Calculated properties

wet chemical oxidation of the Si-Si bond of SiH2(OH)-SiH2OH (Si cluster model) with aqueous H2O2, with 3 extra water molecules treated explicitly, 1 mol L⁻¹ etchant, oxidation via a multistep mechanism by LC-ωPBE-D3(BJ)/SMD//B3LYP-D4 (remark: this method missed its lab check) -> ΔG‡ at 25 °C (maximum rise in G from the reactants or any prior minimum) 110.7 kJ/mol, log10 of the Eyring rate constant per bond (s⁻¹) at 25 °C and 1 M etchant -6.6
free-standing (-111) slab of monoclinic (P21/c) Hf0.5Zr0.5O2 with 2 cation layers, Hf planes alternating with Zr planes, H2O coverage: 4 per 44 Å² cell on each face by r2SCAN+rVV10 (remark: not checked against measurements) -> mean interplanar spacing of cation planes 1 and 2 over both film surfaces, indexed from each surface inwards 3.138 Å
ZB InAs, indium vacancies, q = -3 by GGA-PBEsol (remark: from a small supercell, whose images affect the defect strongly; a lower structure may have been missed; this charge state may not be the stable one) -> arsenic–vacancy separation for the 4 closest arsenic atoms 2.22 Å
chlorine at the coincidence-lattice interface of rhodium (111) with the titanium-terminated (111) face of TiN, solute at an Rh site, 0.7 Å from the interface plane, 1.00 nm² of interface per solute atom, matching 16:13 surface unit cells, rotated 13.9°, TiN at -0.4% and -0.4% strain by r2SCAN meta-GGA (remark: not checked against measurements; an idealized interface, with no sites tried inside the TiN) -> impurity segregation energy with respect to the substitutional position in bulk Rh (negative = attractive) -0.70 eV
amorphous Al2O3 with 7.2×10¹⁴ OH/cm², reaction C2H5O* + H2 → C2H6O + H* at a full inhibitor layer of iodoethane (bound by EtI + H* → C2H5* + HI; 4.5 per nm²), cell footprint 1.11 nm², gas pressure set to 10 Pa by transition-state theory on ωB97M-V//r2SCAN+rVV10 (remark: r2SCAN+rVV10 missed its lab check on layers' densities and losses; a lower path may exist; one patch of a glass that a learned potential made; the slab has a lower form) -> log10 of net reaction events per site per second at 150 °C, disregarding competing reactions -19.4, log10 of net reaction events per site per second at 250 °C, disregarding competing reactions -15.2, log10 of net reaction events per site per second at 350 °C, disregarding competing reactions -12.4, log10 of net reaction events per site per second at 450 °C, disregarding competing reactions -10.5
amorphous Ga2O3, O atom (bonded to 3 Ga; 2.83 Å from the defect) (the lower in coupling of 2 such) at an O vacancy holding one H (charge +1; as H on metal; the missing O was bonded to 3 Ga; nearest metals Ga at 1.8 Å, Ga at 2.0 Å, Ga at 2.9 Å, Ga at 3.0 Å and Ga at 3.4 Å) by LAK on r2SCAN geometries (remark: such values missed their lab check; a learned potential made the glass) -> ¹⁷O C_Q 4.76 MHz
gas-phase reaction Al(CH2CHCH2)Cl2 → Al(CH2CHCH2)Cl + Cl by ωB97M(2)//PBE0-D3(BJ) (remark: not checked against measurements) -> heat of reaction, ΔH, at 298 K 483.5 kJ/mol
Pca2_1 ZrO2 (111) slab in vacuum (10 cation layers), polar c axis, bare surfaces by r2SCAN+rVV10 (remark: not checked against measurements) -> d_7,8 (cation layers numbered from the P+ surface) 2.989 Å, d_8,9 (cation layers numbered from the P+ surface) 2.984 Å, d_9,10 (cation layers numbered from the P+ surface) 2.968 Å
solid Ti(C5H5)(NMe2)2Cl, molecular crystal, space group P21/c, 4 formula units per primitive cell by r2SCAN-D4//rev-vdW-DF2 (remark: the same calculation in rev-vdW-DF2 missed its lab check on differences between like compounds) -> E_sub (no ZPE or thermal corrections) 88.4 kJ/mol, molar sublimation enthalpy Δ_subH_m(298 K) 83.5 kJ/mol, D4 term of the sublimation energy excluding zero-point and thermal effects 50.9 kJ/mol
H at the Σ11(332)[1-10] STGB in bcc Mo, interstitial impurity, 1.07 impurity atoms per nm² by r2SCAN meta-GGA -> minimum H-Mo distance 1.99 Å, Bader charge of the H solute -0.48 e, additional expansion perpendicular to the boundary plane vs. the clean boundary 0.02 Å
isolated neutral Br–Y atom pair, positive sign corresponds to δ+ on Y, lowest electronic state obtained by scalar-relativistic r2SCAN -> dipole moment function μ(R) at R = 0.7 Å 1.55 D, dipole moment function μ(R) at R = 0.8 Å 1.51 D, dipole moment function μ(R) at R = 0.9 Å 1.32 D, dipole moment function μ(R) at R = 1 Å -0.64 D, dipole moment function μ(R) at R = 1.1 Å -0.12 D, dipole moment function μ(R) at R = 1.2 Å -2.32 D
4H-polytype SiC(11-20) covered by H, neutral B atom on Si's site, lateral cell area of 1.07 nm² by r2SCAN+rVV10 (remark: this method missed its lab check; includes a rearrangement of the surface; may include the trapping of the dopant's carrier) -> segregation energy from the fifth atomic layer to the second atomic layer (negative if favourable) -0.16 eV
t-HfO2 (space group P42/nmc) co-doped with 12.5% Gd and 6.25% Ce on cation sites plus 3.12% compensating V_O per O site, zero external stress, random alloy modelled by one Hf26Gd4Ce2O62 SQS by DFT-LDA (remark: not checked against measurements; the tetragonal cell is distorted, and is tetragonal only on average) -> direction-averaged optical permittivity 5.28
hydroxylated rutile SnO2(110), with 4.7 terminal OH and 4.7 bridging OH per nm², after replacing 0.8 OH per nm² by Cl, A = 1.29 nm² per surface cell by r2SCAN+rVV10 (remark: sensitive to the slab's thickness) -> mean Bader charge of added Cl bonded to 1 Sn -0.62 e, average Cl–Sn bond length of added Cl bonded to 1 Sn 2.429 Å
adsorbed cyclo-CH2CH2CH2CH2CH2CH2 on the (211) surface of iridium by rev-vdW-DF2 (remark: this method missed its lab check on binding energies) -> ΔG of adsorption at 200 °C and a pressure of 10 Pa, harmonic adsorbate model 0.23 eV, ΔG of adsorption at 300 °C and a pressure of 10 Pa, harmonic adsorbate model 0.46 eV, ΔG of adsorption at 400 °C and a pressure of 10 Pa, harmonic adsorbate model 0.69 eV
the aqueous cleavage of the Si-N bond of Si(NHSiH3)2F-NHSiH3 (a cluster model of silicon nitride) by water (helped by H2SO4), 3 further explicit waters, etchant at 1 mol/L, its parts already together, associative path by ωB97M-V/SMD//B3LYP-D4 (remark: this method missed its lab check) -> electronic energy of the sixth transition state relative to the separated reactants (Si-N breaks) -47.9 kJ/mol, relative electronic energy of the product complex (separated reactants set to zero) -124.6 kJ/mol
dissociation of adsorbed SiH3N(C(CH3)(NCH(CH3)2))(CH(CH3)2) into adsorbed iPr-amd and adsorbed SiH3 on Ni/Si-terminated NiSi(111), iPr-amd: N,N'-diisopropylacetamidinate by optB88-vdW//rev-vdW-DF2 (remark: not checked against measurements) -> reaction energy with each species adsorbed separately -1.37 eV
SiO2 on Si0.75Ge0.25(110) strained to Si, Si dangling bond (backed by three Si, a centre of the Pb family) with added H near the interface, 0.8 Å into the Si0.75Ge0.25 from interface 2 by r2SCAN meta-GGA (remark: one site in one model; this method missed its lab check) -> r(Si-H) at charge 0 1.480 Å, harmonic Si-H stretch wavenumber, charge state 0 2244 cm-1, anharmonic ν(Si-H), q = 0 2180 cm-1, harmonic Si-D stretching-mode wavenumber in the 0 charge state 1615 cm-1, anharmonic fundamental Si–²H stretch wavenumber, charge state 0 1581 cm-1
the gas-phase dissociative electron attachment e⁻ + Ta(NH2)2 → Ta(NH2)⁻ + NH2 by CCSD(T)//ωB97X-D3(BJ) (remark: not checked against measurements) -> minimum energy thermochemically required for the reaction at 0 K 4.07 eV
amorphous gallium zinc oxide with an atomic Ga:Zn ratio of 1:5, metal atom (of those within 4 Å) whose 1s level changes most at an O vacancy (charge +2) by LAK on r2SCAN geometries (remark: such values missed their lab check; a learned potential made the glass; some sites include a lasting rearrangement of the glass) -> average magnitude of C_Q(⁶⁷Zn) over 7 such Zn sites 49.9 MHz, 7-site minimum of the magnitude of C_Q = eQV_zz/h for Zn-67 where the atom in question is Zn 29.2 MHz, ⁶⁷Zn NMR quadrupolar coupling magnitude abs(C_Q), highest of 7 Zn sites 58.1 MHz, SD (1σ) of abs(C_Q) for ⁶⁷Zn over 7 Zn sites 9.5 MHz
the aqueous oxidation of the Si-H bond of Si(OH)3-H by H2O2, 3 further explicit waters, etchant at 1 mol/L, multistep oxidation by ωB97M-V/C-PCM//B3LYP-D4 (remark: this method missed its lab check) -> ΔG‡ at 25 °C (maximum rise in G from the reactants or any prior minimum) 129.9 kJ/mol, log10 of the Eyring rate constant per bond (s⁻¹) at 25 °C and 1 M etchant -10.0
As substitutional at the S site of freestanding single-layer 1T-HfS2 by HSE06 hybrid DFT (remark: such values missed their lab check) -> transition level ε(2+/1+) measured from the VBM 0.52 eV, transition level ε(2+/1+) measured down from the CBM 1.67 eV, vacuum-referenced (+2/+1) charge transition level -6.54 eV, transition level ε(1+/0) measured from the VBM 0.87 eV, donor ionization energy (1+/0) 1.31 eV, vacuum-referenced (+1/0) charge transition level -6.19 eV
gas-phase dissociation SiMe3(OH)⁺ → SiMe3⁺ + OH by ωB97M-V//ωB97X-D3(BJ) (remark: not checked against measurements) -> E_diss at 0 K 2.35 eV
amorphous HfO2 with 6.7×10¹⁴ OH/cm², reaction O-H* + Hf(MeCp)2Me2 → O-Hf(MeCp)2Me* + CH4 (Hf(MeCp)2Me2 = dimethylbis(methylcyclopentadienyl)hafnium) at a full inhibitor layer of aniline (bound by aniline + OH* → C6H6N* + H2O; 4.2 per nm²), slab cell with a surface area of 1.19 nm² by r2SCAN+rVV10 (remark: not checked against measurements; from a constrained structure, not a true saddle; one patch of a glass that a learned potential made) -> ETS relative to the separated reactants 4.38 eV, change in transition-state energy on inhibition, inhibited minus uninhibited, most favourable site on each surface 4.90 eV
amorphous SiBCN with 8% H (modelled as Si28B24N54C8H10), reaction Si-N + NH3 → Si-NH2 + H-N of one molecule with one Si-N bond, mean over 3 typical bonds by r2SCAN+rVV10 (remark: this method missed its lab check on reaction energies; the glass is a bond-switching model; this glass's gap and easiest reactions may be those of defects; many such bonds gave no path; at some sites the attacked bond doesn't fully break; at some sites the search may have missed a lower form) -> ΔEr with respect to the isolated gas molecule and the empty glass host (exothermic if < 0) 2.68 eV
B-doped wurtzite Al0.75Sc0.25N with B on 12.5% of cation sites, zero external stress, random alloy modelled by one Al30Sc12B6N48 SQS by r2SCAN meta-GGA (remark: not checked against measurements) -> a-axis lattice parameter 3.202 Å, unit-cell dimension along the c axis 4.873 Å
amorphous SiO2 with 4.1 OH per nm², reaction O-[C3H9Si]* + RuCp2 → O-Ru(C5H5)* + [C3H9Si]C5H5 (RuCp2 = bis(cyclopentadienyl)ruthenium) at a full inhibitor layer of (dimethylamino)trimethylsilane (bound by SiMe3(NMe2) + H* → SiC3H9* + C2H7N; 2.8 per nm²), 1.45 nm² cell, gas at 10 Pa by transition-state theory on HSE06-D3(BJ)//r2SCAN+rVV10 (remark: not checked against measurements; a higher saddle may lie on the way; one patch of a glass that a learned potential made; the slab has a lower form; with estimated vibrations) -> log10 k_fwd (k_fwd in s⁻¹, adsorbed reactant) at 250 °C -30.1
gas-phase ion-pair formation e⁻ + Y(MeCp)3 → Y(MeCp)2⁺ + MeCp⁻ + e⁻ by B2GP-PLYP-D3(BJ)//ωB97X-D3(BJ) (remark: not checked against measurements) -> minimum energy thermochemically required for the reaction at 0 K 7.13 eV
bond scission of adsorbed COH that gives CO* and H* on ruthenium (0001) by harmonic transition-state theory on optB88-vdW//rev-vdW-DF2 (remark: the same calculation in rev-vdW-DF2 missed its lab check on barriers) -> log10(k1/s⁻¹), forward step, T = 200 °C 3.3, log10(k1/s⁻¹), forward step, T = 300 °C 4.9, log10(k1/s⁻¹), forward step, T = 400 °C 6.1, log10 of the reverse rate constant in s⁻¹ at 300 °C, per site at unit coverages -3.1
zinc-blende SiGe, Si vacancy defect, an ordered alloy, charge -1, spin 3/2, about Td symmetry, nucleus: Si with 4 Ge at 2.40 to 2.42 Å, 2.42 Å from the atom with the most spin, mean of 12 alike by PBEsol on HSE06 geometries -> local spin population from Voronoi analysis 0.054 electrons
bond scission of adsorbed CHCHCCHO that gives CHCHCCH* and O* on copper (111) by RPBE//rev-vdW-DF2 (remark: not checked against measurements) -> reaction energy with each species adsorbed separately 1.10 eV
SiH2Cl2(a) → SiHCl2(a) + H(a) on Si-terminated C54-TiSi2(111) with 8.8 atoms/nm² of predeposited Si, lateral cell area: 1.36 nm² by RPBE//rev-vdW-DF2 (remark: not checked against measurements) -> reaction energy with each species adsorbed separately -0.47 eV